First-principles data

baddeleyite-type HfO₂, Ti_Hf–Liᵢ, net spin 0 μB at charge +1 and 1 μB at charge 0; DD-r2SCAN (remark: such values missed their lab check); vertical emission energy for radiative electron capture at charge state +1 1.74 eV; vertical photoionization energy for electron emission from charge state 0 3.96 eV
GaN, V_Ga–Fᵢ, net spin 1 μB at charge +1 and 2 μB at charge 0; HISS (remark: the spin is unsure; may be a broken-symmetry spin state; the same atoms are lower as another defect; such values missed their lab check); vertical emission energy for radiative electron capture at charge state +1 1.72 eV; vertical photoionization energy for electron emission from charge state 0 3.22 eV; vertical emission energy for recombination of a valence band hole with the defect in charge state 0 0.84 eV; vertical valence-band-to-defect transition energy, initial charge +1 2.34 eV
alpha-quartz SiO2 [P3221], As on Si's site next to C on O's site, net spin 2 μB at charge +3 and 1 μB at charge +2, in a metastable form at charge +2; HISS (remark: it has rearranged away from the named sites; one charge is never the lowest (negative U); the same atoms are lower as another defect; the spin is unsure; the pair isn't bound at some charges; an unsure charge correction; such values missed their lab check); vertical emission energy for radiative electron capture at charge state +3 5.64 eV; vertical photoionization energy for electron emission from charge state +2 8.90 eV; vertical emission energy for recombination of a valence band hole with the defect in charge state +2 0.07 eV; vertical valence-band-to-defect transition energy, initial charge +3 3.33 eV
HfZrO4 [Pc], W on Hf's site next to interstitial H, net spin 2 μB at charge +1 and 1 μB at charge 0, in a metastable form at charge 0; DD-r2SCAN (remark: a lower electronic state was found; the host also self-traps holes; such values missed their lab check); vertical emission energy for recombination of a valence band hole with the defect in charge state 0 3.92 eV; vertical valence-band-to-defect transition energy, initial charge +1 6.20 eV